Calculated properties

| Formula | Symmetry | Case | Functional | Remark | Surface energy [J/m²] |
|---|---|---|---|---|---|
| PdAg2(100) surface | Pnma | 11.5 Å slab | rev-vdW-DF2 | doubtful: it includes the strain energy of another functional's geometry | 1.40 |